First-principles data

| compound | case | method | remark | ⟨M–O⟩ bond length of 2-coordinated O at the negative polar (P⁻) termination [Å] | average Bader charge of O bonded to 2 cations at the negative polar face [e] | ⟨M–O⟩ bond length of 3-coordinated O at the negative polar (P⁻) termination [Å] | average Bader charge of O bonded to 3 cations at the negative polar face [e] | ⟨M–O⟩ bond length of 4-coordinated O at the negative polar (P⁻) termination [Å] | average Bader charge of O bonded to 4 cations at the negative polar face [e] |
|---|---|---|---|---|---|---|---|---|---|
| freestanding (111)-oriented ZrO₂ thin film 5 cation layers thick, cut from the ferroelectric orthorhombic Pca2_1 phase | polar axis c, with 1 × (O²⁻ added on the positive face and O²⁻ taken off on the negative face) per 46 Å² cell | r2SCAN+rVV10 | not checked against measurements | 2.00 | -1.30 | 2.20 | -1.35 | 2.21 | -1.36 |